| Compound | Symmetry | Theory | Magnetization M [μB/atom] |
|---|---|---|---|
| VSe | P63/mmc | DFT (r2SCAN) | 0.00 |
| SrCoCuGe$_{2}$ | #119 | DFT (r2SCAN) | 0.00 |
| Ca3Mn4Ge4 | I-43m | DFT (r2SCAN) | 0.00 |
| Cu3Mo2O8(OH)2 | P21/c | r²SCAN+U | 0.06 |
| Na3MnCr3Se8 | R-3m | DFT (r2SCAN) | 0.80 |
| MnP$_{3}$ | #62 | DFT (r2SCAN) | 0.00 |
| Ti$_{6}$In$_{2}$C | #225 | DFT (r2SCAN) | 0.59 |
| Sc$_{8}$ZnC$_{4}$ | #12 | DFT (r2SCAN) | 0.09 |